Computed values

r2SCAN molecular dynamics run on fluorinated m-HfO₂(1̄11) (18.3 F/nm²), one impact of a neutral 50 eV Kr atom, projectile launched perpendicular to the surface, aimed to miss fluorine at height 1.0 Å by 1.14 Å and hafnium at depth 0.5 Å by 1.30 Å, 0 K substrate, negative depths lie above the highest host atom (remark: one trajectory, not a mean) finished: distance from the projectile to its nearest atom (at 39.3 fs) = 1.86 Å, distance from the projectile to its nearest atom (at 44.7 fs) = 1.95 Å, distance from the projectile to its nearest atom (at 97.2 fs) = 2.32 Å, distance from the projectile to its nearest atom (at 160.2 fs) = 2.54 Å, distance from the projectile to its nearest atom (at 232.2 fs) = 3.04 Å, distance from the projectile to its nearest atom (at 274.2 fs) = 3.72 Å
r2SCAN molecular dynamics run on silicon (100) (clean p(2×2) buckled-dimer starting surface, added fluorine coverage 13.5 nm⁻²), one impact of a neutral 25 eV Xe atom, normal incidence, aimed 0.1 Å from the highest Si atom, on a line passing 1.30 Å from F 0.8 Å above the top and 1.50 Å from F 0.6 Å above the top, slab at 0 K, depth measured below the host's highest atom, negative above it (remark: one trajectory, not a mean) finished: distance from the projectile to its nearest atom (at 88.8 fs) = 2.71 Å, distance from the projectile to its nearest atom (at 130.3 fs) = 2.80 Å, distance from the projectile to its nearest atom (at 213.8 fs) = 2.83 Å, distance from the projectile to its nearest atom (at 340.7 fs) = 3.10 Å, distance from the projectile to its nearest atom (at 466.7 fs) = 3.70 Å, distance from the projectile to its nearest atom (at 550.7 fs) = 3.87 Å